Calculated properties

crystal & space group & functional & formation energy [eV atom⁻¹] \\
\hline
Sr3Fe2B4C4AsP & Aea2 & DFT-PBEsol & -0.45 \\
CrHfTe4 & P2/m & r2SCAN+rVV10 & -0.65 \\
strontium manganese oxide (Sr4Mn3O9) & P321, no. 150 & r2SCAN+U & -2.67 \\
indium molybdenum oxide (In2MoO3) & P3, no. 143 & DFT-r2SCAN & -1.48 \\
yttrium manganese rhodium boride (Y2MnRh4B4) & Fmmm, no. 69 & DFT-r2SCAN & -0.69 \\
CrMn2GeC & Cmcm & DFT-r2SCAN & -0.08 \\
lithium iron fluoride (Li2FeF4) & I41/amd, no. 141 & r2SCAN+U & -2.85 \\
Mg2FeGaMo2O8 & Pmma, no. 51 & r2SCAN+U & -2.24 \\
Ta & Im-3m, no. 229 & DFT-r2SCAN & 0.00 \\
silver aluminum tin germanide (Ag2AlSn3Ge3) & Pmma, no. 51 & DFT-r2SCAN & 0.04 \\
ScPdBe2 & Fm-3m & DFT-r2SCAN & -0.39 \\
YFeInGaN4 & Pca21 & DFT-r2SCAN & -0.64 \\
Cu3FeGaRh3O9 & P3m1 & r2SCAN+U+rVV10 & -1.15 \\
Bi2WO5(O2) & Pca21, no. 29 & r2SCAN+rVV10 & -1.61 \\
Al3C2N & P3m1, no. 156 & DFT-r2SCAN & -0.57 \\
hafnium carbide (Hf5C2) & Cm, no. 8 & DFT-r2SCAN & -0.65 \\
beta-MoGe2 & I4/mmm & DFT-r2SCAN & -0.10 \\
Cu2CSe3 & P1, no. 1 & r2SCAN+rVV10 & -0.08 \\
zirconium niobium silicide (ZrNbSi2) & P4/mbm, no. 127 & DFT-r2SCAN & -0.72 \\
LiScGeS4 & Pnma, no. 62 & r2SCAN+rVV10 & -1.33 \\
Sc6CoSb2 & P-62m & DFT-PBEsol & -0.65 \\
Al2TeS5 & Pmc21, no. 26 & r2SCAN+rVV10 & -0.63 \\
lutetium scandium oxide (LuSc3O6) & P21/m, no. 11 & DFT-r2SCAN & -3.78 \\
HfPt2In3 intermetallic & R3m, no. 160 & DFT-r2SCAN & -0.70 \\